Relaxed structures from a DFT study of these cases:
- a Si vacancy with added H near the interface of Si2N2O on Si(001)
- a Si vacancy near the interface of Si2N2O on Si(001)

They can include metastable forms and reference structures, such as a clean host or a free molecule. Learned potentials proposed many of the starting structures, and made any amorphous part.

A periodic cell (H9N50O25Si160, charge -3), relaxed in HSE06:
244
Lattice="11.5491 0 0 0 11.5491 0 -0.0578 0.2343 28.0609" pbc="T T T"
O 7.342 7.491 0.09
N 11.331 0.228 0.159
N 3.511 3.325 0.36
Si 9.513 3.909 0.734
Si 6.546 11.503 0.674
Si 1.384 0.333 0.888
Si 5.102 3.691 0.944
Si 5.882 7.635 0.859
Si 1.368 7.761 0.911
Si 9.708 0.102 0.976
Si 10.482 7.803 1.015
Si 2.087 4.015 1.14
Si 1.9 9.809 2.037
Si 5.823 1.809 2.129
Si 9.632 5.863 2.098
Si 5.962 9.654 2.091
Si 5.585 5.714 2.191
Si 9.539 2.058 2.258
Si 9.762 9.683 2.255
Si 1.679 2.081 2.414
Si 1.931 5.973 2.366
Si 3.901 9.762 3.38
Si 3.812 1.915 3.498
Si 7.645 5.812 3.452
Si 7.638 1.991 3.605
Si 11.487 5.771 3.605
Si 7.786 9.622 3.567
Si 0.101 9.753 3.616
Si 3.831 5.931 3.699
Si 11.372 2.041 3.753
Si 3.833 0.043 4.898
Si 3.84 3.882 4.88
Si 7.677 3.941 4.91
Si 7.684 7.706 4.909
Si 0.001 7.767 4.911
Si 3.873 7.901 4.92
Si 7.703 11.579 4.919
Si 11.52 0.073 5.024
Si 11.485 3.947 5.062
Si 1.932 0.068 6.312
Si 5.764 0.06 6.271
Si 1.936 3.894 6.287
Si 5.749 3.937 6.265
Si 1.934 7.787 6.282
Si 5.777 7.803 6.306
Si 9.616 7.75 6.275
Si 9.582 11.591 6.345
Si 9.548 3.941 6.351
Si 5.767 2.008 7.628
Si 1.954 5.83 7.629
Si 5.745 5.847 7.649
Si 1.933 1.995 7.668
Si 9.579 1.995 7.676
Si 9.593 5.862 7.683
Si 1.911 9.695 7.674
Si 5.772 9.719 7.677
Si 9.578 9.657 7.678
Si -0.019 1.999 9.002
Si 3.854 2.021 9.018
Si 7.664 2.007 9.038
Si 0.011 5.814 8.983
Si 3.838 5.812 9.039
Si 7.667 5.844 9.031
Si 3.844 9.718 9.043
Si 11.525 9.675 9.017
Si 7.673 9.713 9.064
Si 0.019 7.723 10.348
Si 3.868 0.125 10.397
Si 7.649 0.103 10.419
Si -0.011 3.913 10.39
Si 3.854 3.9 10.447
Si 7.656 3.921 10.42
Si 3.838 7.754 10.356
Si 7.634 7.763 10.384
Si 11.519 11.622 10.351
Si 1.896 0.147 11.692
Si 9.612 0.108 11.733
Si 9.615 7.722 11.65
Si 1.935 7.763 11.732
Si 5.756 0.19 11.826
Si 5.772 3.805 11.837
Si 1.886 3.915 11.791
Si 9.613 3.881 11.768
Si 5.715 7.721 11.763
Si 5.666 9.706 13.008
Si 9.625 9.655 12.958
Si 1.952 9.758 12.985
Si 5.711 5.772 13.134
Si 9.578 5.846 13.069
Si 1.959 5.862 13.14
Si 1.833 1.997 13.18
Si 9.664 1.975 13.208
Si 5.562 2.003 13.371
H 3.168 1.959 13.857
Si 7.656 9.546 14.208
Si 0.016 9.829 14.272
Si 11.508 5.979 14.39
Si 3.784 9.791 14.443
Si 7.686 1.931 14.46
Si 7.663 5.755 14.462
Si 3.848 5.723 14.602
Si -0.006 2.043 14.694
Si 7.631 11.376 15.595
Si 7.591 7.735 15.717
Si 3.781 7.8 15.674
Si 0.001 7.998 15.663
Si 3.839 11.68 15.85
Si 7.78 3.859 15.886
Si 0.059 4.191 15.869
Si 11.485 11.487 15.944
Si 3.705 3.822 16.035
Si 5.765 10.669 16.846
Si 9.558 8.223 16.885
Si 5.642 8.167 17.043
Si 1.885 7.867 17.087
Si 9.373 11.116 17.127
Si 5.8 3.673 17.18
Si 1.942 11.088 17.204
Si 9.73 4.418 17.269
Si 1.909 4.666 17.324
O 9.307 0.993 17.998
N 1.912 9.431 17.996
N 9.114 9.589 18.041
N 1.689 6.333 18.052
N 6.072 2.182 18.249
H 10.041 3.376 18.273
Si 9.768 6.581 18.434
O 5.324 7.259 18.432
O 1.511 3.533 18.513
N 1.949 0.647 18.602
N 6.296 4.677 18.615
Si 6.147 0.478 18.666
N 8.266 7.16 19.083
Si 1.746 2.205 19.383
Si 5.499 5.962 19.394
Si 8.304 8.854 19.446
Si 8.84 1.448 19.46
Si 6.627 3.248 19.468
N 11.01 7.045 19.647
N 4.862 11.212 19.602
Si 3.32 0.342 19.688
Si 1.108 6.565 19.67
Si 1.661 9.458 19.678
N 7.491 0.468 19.857
N 8.231 3.003 19.95
H 7.908 6.678 19.899
N 3.37 2.045 19.985
N 4.107 5.135 20.006
O 6.827 9.382 19.951
O 0.091 9.664 20.063
O 10.101 1.17 20.449
N 2.097 7.914 20.361
Si 4.117 3.418 20.645
N 2.543 10.624 20.616
Si 10.845 8.399 20.706
Si 5.512 10.02 20.726
O 5.708 3.119 20.834
N 1.334 5.328 20.795
O 6.256 6.467 20.824
N 0.804 2.49 20.93
N 9.23 8.801 20.928
Si 2.993 5.478 21.235
N 4.728 8.602 21.441
Si 7.487 0.336 21.562
Si 10.841 2.075 21.568
Si 8.421 3.254 21.648
O 10.03 3.493 21.783
Si 1.34 3.902 21.762
Si 3.074 8.136 21.797
N 3.055 3.882 21.875
N 6.025 11.136 21.987
H 7.686 4.424 22.11
Si 5.905 7.453 22.081
O 11.502 8.176 22.188
Si 2.426 10.773 22.278
N 8.696 10.977 22.34
N 8.028 1.767 22.476
N 3.066 6.587 22.515
Si 8.678 9.293 22.458
N 7.172 8.462 22.741
O 1.082 11.428 22.843
O 3.61 11.694 22.799
N 2.574 9.25 22.99
Si 5.144 0.314 23.223
N 10.747 1.423 23.198
H 6.026 2.551 23.311
Si 9.13 0.723 23.384
N 5.172 2.024 23.399
N 0.801 4.262 23.436
N 5.383 6.392 23.468
H 6.78 8.813 23.612
Si 11.086 8.073 23.739
Si 0.804 1.095 23.87
O 7.949 6.049 23.874
N 9.726 9.129 23.908
N 2.194 2.131 23.961
Si 3.776 5.977 23.977
N 10.526 6.498 23.961
Si 3.868 2.608 24.286
N 3.495 4.318 24.441
Si 11.316 5.099 24.426
Si 6.526 5.986 24.612
Si 2.177 9.352 24.635
Si 1.889 3.684 24.66
Si 9.206 5.94 24.837
N 0.865 8.208 24.847
N 5.435 11.359 24.828
N 8.533 11.585 24.903
N 9.875 4.357 25.035
H 1.738 10.678 24.955
H 5.198 10.429 25.143
O 6.551 4.503 25.267
Si 9.209 10.049 25.264
O 0.556 0.725 25.437
N 3.203 6.79 25.403
O 3.436 9.301 25.739
O 6.44 7.146 25.76
N 0.675 5.527 25.876
Si 1.507 6.982 25.868
N 4.126 2.08 25.961
Si 5.429 0.995 26.06
N 6.874 1.972 26.146
O 8.095 9.205 26.113
O 8.906 6.69 26.248
N 9.797 1.748 26.335
N 1.64 3.245 26.333
O 10.414 10.499 26.273
Si 8.263 0.989 26.365
Si 10.977 0.483 26.533
Si 9.768 3.439 26.46
Si 6.888 3.633 26.615
Si 7.701 7.724 26.598
Si 3.537 7.947 26.644
Si 2.945 2.436 27.139
Si 0.807 4.419 27.256
N 8.383 3.887 27.383
N 1.981 7.668 27.389
O 5.454 11.693 27.462
O 5.801 4.22 27.613
N 10.799 3.984 27.705
O 4.702 8.018 27.727
H 10.02 8.168 27.663
O 2.404 1.02 27.784
N 8.145 0.298 28.002

A periodic cell (H9N50O25Si160, charge -1, net moment 2 μB), relaxed in HSE06:
244
Lattice="11.5491 0 0 0 11.5491 0 -0.0578 0.2343 28.0609" pbc="T T T"
O 7.342 7.482 0.096
N 11.329 0.228 0.166
N 3.508 3.325 0.366
Si 9.506 3.91 0.731
Si 6.544 11.499 0.678
Si 1.382 0.33 0.893
Si 5.102 3.693 0.941
Si 5.882 7.632 0.862
Si 1.363 7.76 0.911
Si 9.706 0.102 0.981
Si 10.478 7.805 1.008
Si 2.084 4.016 1.144
Si 1.897 9.805 2.036
Si 5.822 1.811 2.124
Si 9.627 5.867 2.091
Si 5.962 9.651 2.091
Si 5.584 5.713 2.191
Si 9.536 2.061 2.255
Si 9.76 9.681 2.252
Si 1.677 2.081 2.413
Si 1.927 5.976 2.366
Si 7.645 5.815 3.447
Si 3.899 9.762 3.374
Si 3.812 1.917 3.49
Si 7.636 1.994 3.599
Si 11.48 5.774 3.599
Si 7.786 9.623 3.563
Si 0.097 9.752 3.612
Si 11.367 2.044 3.746
Si 3.829 5.933 3.695
Si 3.833 0.045 4.887
Si 3.839 3.884 4.87
Si 7.678 3.943 4.9
Si 7.686 7.709 4.903
Si -0.009 7.769 4.905
Si 3.871 7.904 4.912
Si 7.704 11.582 4.909
Si 11.519 0.076 5.012
Si 11.483 3.949 5.051
Si 5.75 3.942 6.25
Si 1.931 0.074 6.296
Si 5.764 0.065 6.254
Si 1.935 3.898 6.272
Si 9.549 3.943 6.338
Si 1.926 7.792 6.264
Si 5.777 7.809 6.292
Si 9.611 7.757 6.278
Si 9.584 11.598 6.332
Si 5.769 2.013 7.607
Si 1.945 5.837 7.604
Si 5.745 5.852 7.631
Si 1.931 2 7.651
Si 9.589 1.999 7.663
Si 9.596 5.859 7.675
Si 1.903 9.7 7.652
Si 5.772 9.726 7.66
Si 9.584 9.674 7.672
Si -0.013 2.005 8.993
Si 3.856 2.028 8.991
Si 7.667 2.011 9.011
Si 0.014 5.812 8.972
Si 3.83 5.829 9.002
Si 7.666 5.846 9.016
Si -0.018 9.697 9.013
Si 3.836 9.72 9.009
Si 7.673 9.725 9.046
Si 0.013 7.731 10.317
Si 3.831 7.764 10.324
Si -0.001 0.096 10.36
Si 3.847 0.123 10.355
Si 7.671 0.118 10.401
Si 0.007 3.912 10.384
Si 3.827 3.922 10.399
Si 7.677 3.917 10.398
Si 7.651 7.771 10.356
Si 9.622 7.732 11.636
Si 9.628 0.119 11.723
Si 1.929 0.218 11.717
Si 5.724 7.735 11.706
Si 1.925 7.779 11.693
Si 5.738 0.163 11.759
Si 1.903 3.882 11.795
Si 5.75 3.866 11.761
Si 9.627 3.883 11.756
Si 9.634 9.664 12.943
Si 1.917 9.78 12.935
Si 9.585 5.852 13.049
Si 5.704 9.7 12.97
Si 5.747 5.805 13.088
Si 1.921 5.869 13.085
Si 5.591 2.029 13.224
Si 9.686 1.982 13.196
Si 2.098 2.03 13.256
Si 7.672 9.543 14.198
Si 3.782 9.708 14.329
Si 0.015 9.838 14.271
Si 7.675 5.766 14.445
Si 11.504 5.988 14.383
Si 7.672 1.937 14.459
Si 3.846 5.807 14.483
Si 0.082 2.05 14.642
H 3.902 1.164 15.565
Si 7.647 11.376 15.578
Si 7.608 7.734 15.71
Si 3.77 7.806 15.71
Si -0.017 8.003 15.651
Si 0.026 4.181 15.841
Si 7.8 3.869 15.866
Si 11.461 11.514 15.926
Si 3.824 11.3 16.03
Si 3.796 4.171 16.173
Si 9.558 8.23 16.897
Si 5.895 10.615 16.934
Si 5.667 8.133 17.046
Si 1.837 7.865 17.093
Si 9.369 11.128 17.141
Si 5.889 3.656 17.218
Si 9.725 4.423 17.278
Si 1.817 11.073 17.284
Si 1.793 4.68 17.351
O 9.288 0.996 18.009
N 1.864 9.422 18.011
N 9.102 9.598 18.039
N 1.651 6.329 18.056
N 6.08 2.173 18.257
H 10.03 3.365 18.263
Si 9.765 6.589 18.449
O 5.331 7.231 18.418
O 1.501 3.509 18.496
N 1.927 0.649 18.621
N 6.311 4.665 18.631
Si 6.159 0.475 18.725
N 8.258 7.168 19.079
Si 1.728 2.206 19.417
Si 5.505 5.953 19.416
Si 8.848 1.445 19.487
Si 6.636 3.236 19.502
Si 8.299 8.86 19.462
N 4.855 11.211 19.613
Si 3.311 0.337 19.714
Si 1.095 6.563 19.701
N 10.999 7.042 19.662
Si 1.644 9.446 19.708
N 7.495 0.472 19.884
H 7.901 6.689 19.898
O 6.816 9.388 19.94
N 3.365 2.044 19.973
N 8.239 3 19.967
N 4.109 5.123 20.002
O 0.074 9.657 20.07
N 2.094 7.905 20.365
O 10.118 1.163 20.453
N 2.528 10.617 20.62
Si 4.114 3.407 20.66
Si 10.83 8.396 20.729
O 5.704 3.102 20.843
N 1.337 5.312 20.792
O 6.261 6.466 20.828
Si 5.512 10.012 20.751
N 0.803 2.489 20.938
N 9.215 8.798 20.939
Si 2.996 5.469 21.24
N 4.726 8.591 21.439
Si 7.489 0.334 21.595
Si 10.842 2.065 21.59
Si 8.428 3.253 21.675
O 10.036 3.488 21.788
Si 1.339 3.896 21.788
Si 3.075 8.128 21.812
N 3.055 3.876 21.878
N 6.023 11.134 21.998
H 7.687 4.425 22.12
Si 5.903 7.445 22.1
O 11.499 8.175 22.197
Si 2.421 10.77 22.291
N 8.704 10.975 22.35
N 8.035 1.765 22.493
N 3.066 6.577 22.515
Si 8.674 9.292 22.48
N 7.163 8.467 22.746
O 1.079 11.428 22.848
O 3.61 11.71 22.76
N 2.58 9.248 22.996
Si 5.133 0.319 23.232
N 10.75 1.418 23.212
Si 9.135 0.716 23.408
N 5.163 2.029 23.396
H 6.036 2.535 23.399
N 0.798 4.256 23.439
N 5.382 6.385 23.469
H 6.778 8.801 23.628
Si 11.083 8.068 23.755
Si 0.809 1.09 23.889
O 7.946 6.048 23.872
N 9.722 9.124 23.918
N 2.192 2.133 23.965
Si 3.775 5.972 23.988
N 10.523 6.493 23.962
Si 3.863 2.606 24.302
N 3.489 4.317 24.445
Si 11.311 5.094 24.428
Si 6.526 5.977 24.618
Si 2.177 9.348 24.648
Si 1.884 3.687 24.679
Si 9.201 5.934 24.838
N 5.415 11.358 24.83
N 0.865 8.204 24.851
N 8.526 11.577 24.912
N 9.871 4.351 25.031
H 1.742 10.679 24.95
H 5.201 10.422 25.143
O 6.549 4.49 25.259
Si 9.204 10.042 25.28
O 0.56 0.715 25.449
N 3.204 6.794 25.402
O 3.434 9.302 25.748
O 6.436 7.137 25.763
N 0.689 5.51 25.865
Si 1.51 6.974 25.871
N 4.125 2.079 25.97
Si 5.422 0.987 26.071
N 6.868 1.965 26.147
O 8.087 9.197 26.118
O 8.902 6.683 26.249
N 9.795 1.742 26.331
N 1.636 3.233 26.343
O 10.412 10.494 26.28
Si 8.259 0.987 26.375
Si 10.975 0.479 26.543
Si 9.764 3.434 26.459
Si 6.883 3.627 26.615
Si 7.697 7.714 26.604
Si 3.537 7.946 26.651
Si 2.944 2.43 27.151
Si 0.804 4.412 27.262
N 8.378 3.881 27.38
N 1.98 7.659 27.391
O 5.452 11.681 27.466
O 5.796 4.223 27.607
N 10.793 3.987 27.702
O 4.702 8.018 27.731
H 10.017 8.169 27.657
O 2.408 1.012 27.793
N 8.143 0.297 28.008
